Calculated properties

The reaction O-Mn(EtCp)* + H2O → O-Mn(OH)* + EtCpH (co-reactant's ligand exchange; following O-H* + Mn(EtCp)2 → O-Mn(EtCp)* + EtCpH; the grafted Mn is bonded to one O and one OH of the surface) on α-cristobalite SiO$_{2}$(101) with 4.9 single Si-OH groups per nm² (lateral cell area of 1.63 nm²) was studied in transition-state theory on HSE06-D3(BJ)//r2SCAN+rVV10 (remark: r2SCAN+rVV10 missed its lab check on barriers; the products lie above the transition state), where its common logarithm of the rate constant in s⁻¹ for the adsorbed reactant to cross the barrier at 300 °C equals 7.1 and its common logarithm of the rate constant in s⁻¹ for the adsorbed reactant to cross the barrier at 400 °C equals 7.8.